At the PET-OMat-S (machine-learned potential) level, CeZn5 [P6/mmm] (biaxially strained by +2.4% in the (11-20) plane, cell otherwise fixed) shows a strain-induced change in total energy of 9.873 meV/atom and a mean in-plane stress σ_∥ (positive = tensile) of 3.441 GPa.

At the PET-OMAD-S (machine-learned potential) level, AsGa2P2Sb [Imm2] (biaxially strained by -3% in the (100) plane, cell otherwise fixed) shows a strain-induced change in total energy of 19.29 meV/atom and a mean in-plane stress σ_∥ (positive = tensile) of -5.059 GPa.

According to DFT (PBE), GeRu2Si [P2_1] (under uniaxial strain of +1.6% in the [010] direction) has a strain-induced change in total energy of 1.533 meV/atom and a longitudinal stress in uniaxial tension (+) or compression (−) of 2.329 GPa.

At the GFN1-xTB (tight binding) level, Bi4SeTe2 [R-3m] (+1.6% axial strain along [1-100] at fixed cross-section) shows a strain-induced change in total energy of 2.642 meV/atom and a longitudinal stress in uniaxial tension (+) or compression (−) of 1.761 GPa.

At the MACE-MPA-0 (machine-learned potential) level, CrMo7N8 [Pmm2] (-1.2% biaxial strain parallel to (001)) shows a strain-induced change in total energy of 7.085 meV/atom and a mean in-plane stress σ_∥ (positive = tensile) of -9.832 GPa.

According to EAM (force field), Mo6TaTi [P4/mmm] (under uniaxial strain of +2% in the [100] direction) has a strain-induced change in total energy of 5.467 meV/atom and a longitudinal stress in uniaxial tension (+) or compression (−) of 5.512 GPa.

According to DFT-LDA, AlGaSb2 [R3m] (under uniaxial strain of -0.75% in the [0001] direction) has a strain-induced change in total energy of 0.496 meV/atom and a longitudinal stress in uniaxial tension (+) or compression (−) of -0.756 GPa.

At the PET-MAD-S 1.6 (machine-learned potential) level, wurtzite GaSb [P6_3mc] (sheared by +2.25% between the [1-100] and [11-20] axes) shows a strain-induced change in total energy of 1.339 meV/atom and a tangential stress of 0.696 GPa.